First-principles data

the cleavage of the Si–Si bond in the Si cluster model SiH2(OH)-SiH3 by aqueous F⁻ (3 further explicit waters, etchant at 1 mol/L, associative path) was studied in ωB97M-V/C-PCM//B3LYP-D4 (remark: this method missed its lab check), where its ΔG of the reactant complex vs. separated reactants (25 °C) equals 20.7 kJ mol⁻¹, its ΔG of TS1 for Si-F bond formation at 25 °C with respect to the separate reactants equals 41.5 kJ mol⁻¹, its ΔG(INT1, adduct) at 25 °C relative to separated reactants equals 24.7 kJ mol⁻¹, its ΔG(TS2, Si–Si cleavage) vs. separated reactants at 25 °C equals 39.7 kJ mol⁻¹, its free energy of intermediate 2, with the bond cleaved and a new group on the centre, relative to the isolated reactants at 25 °C equals 35.6 kJ mol⁻¹ and its ΔGPC relative to isolated reactants (T = 25 °C) equals -75.5 kJ mol⁻¹.